Calculated properties

We ran r2SCAN on potarite (PdHg) (shear strain of +1.5% between the [100] and [001] directions) (remark: without LO-TO splitting) and found that its ω_max(Γ) is 156 cm^-1.

We ran MACE-MPA-0 (machine-learned potential) on Cu2HgGeSTe3 (Cm, no. 8) (remark: without LO-TO splitting) and found that its ω_max(Γ) is 271 cm^-1.

When BaMoSe4 (I41/a, no. 88) is calculated with PET-MAD-S 1.6 (machine-learned potential) (remark: without LO-TO splitting), the ω_max(Γ) is 360 cm^-1.

We ran PET-OMat-S (machine-learned potential) on Cu5Rh7 (P3m1, no. 156) (remark: without LO-TO splitting) and found that its ω_max(Γ) is 248 cm^-1.